reaction Al(N(CH3)2)2(CH3)* → Al(N(CH3)2)(CH3)* + N(CH3)2* on Al-terminated D023-ZrAl3(110) by rev-vdW-DF2 (remark: this method puts whole depositions too far uphill) → reaction energy at infinite separation of the adsorbed species -0.36 eV
the reaction MoOCl4* → MoOCl3* + Cl* on Mo(110) precovered with 8.0 Cl per nm², 1.12 nm² cell by optB88-vdW//rev-vdW-DF2 (remark: this method puts whole depositions too far uphill; the layer rearranges into a higher form than its reference, and a lower one may exist; an adsorbed state may be short-lived) → reaction energy at infinite separation of the adsorbed species -0.18 eV
reaction Rh(MeCp)* → Rh(cyclo[C(CH2)CHCHCHCH])* + H* on Rh(100) by r2SCAN+rVV10//rev-vdW-DF2 (remark: this method puts whole depositions too far uphill; a ligand is bound by another atom than usual; an adsorbate's ring lies on the surface, and has nearly left its metal) → reaction energy at infinite separation of the adsorbed species -0.50 eV
surface step AlH(dmap)* → AlH* + dmap* on the Ni(111) surface, dmap: 1-dimethylamino-2-propoxide by rev-vdW-DF2 (remark: this method puts whole depositions too far uphill) → reaction energy at infinite separation of the adsorbed species -0.27 eV